Task: estimate the r2SCAN result for orthorhombic AlIr3Sc2 (space group Cmmm).
Answer: states at Fermi level with spin-orbit coupling 0.07 per eV per atom and cohesive energy with spin-orbit coupling 6.18 eV/atom

Q: What does r2SCAN+rVV10 give for Li2HgSI2 (space group Cmc21)?
A: The nearest neighbours (Hg–S) is 2.36 Å, the nearest neighbours (Li–S) is 2.47 Å and the nearest neighbours (Li–I) is 2.73 Å.

Task: estimate the r2SCAN result for PdSnSb (space group P21/c).
Answer: unscreened plasma energy of free electrons 2.68 eV, least unscreened plasma energy over polarisations 2.40 eV, lowest plasmon 14.55 eV, sunlight absorbed by an opaque piece 40 %, daylight through a 10 nm film 15 % and width of hyperbolic range 0.00 eV

Task: estimate the r2SCAN result for tetragonal HfInTlF6 (space group P42nm).
Answer: electrons per atom (filled shells, In 5p) 0.4, band centre from the valence band top (filled shells, In 5p) -3.71 eV, electrons per atom (filled shells, Hf 5d) 1.5, band centre from the valence band top (filled shells, Hf 5d) -4.99 eV, electrons per atom (filled shells, F 2p) 5.6 and band centre from the valence band top (filled shells, F 2p) -4.05 eV

Task: estimate the r2SCAN result for hexagonal Cu6RhLi (space group P-6m2).
Answer: volume 12 Å³ per atom

Task: estimate the r2SCAN+rVV10 result for orthorhombic Bi2ScBa2 (space group Ibam) (remark: metallic, and in good metals electrons carry most of the heat).
Answer: bulk over shear modulus 2.38, longitudinal sound speed 2.85 km/s, transverse sound speed 1.48 km/s, mean sound speed 1.66 km/s, Debye temperature 144 K and minimum lattice thermal conductivity 0.28 W/(m K)

Q: What does r2SCAN+rVV10 give for Rb2B2S7 (space group C2/c)?
A: The mean electron mass is 1.10 electron masses.

Task: estimate the r2SCAN result for rhombohedral Ag4Mg2LaCa (space group R-3m).
Answer: reflectance (450 nm) 56 %, reflectance (550 nm) 72 %, reflectance (633 nm) 73 % and reflectance (650 nm) 73 %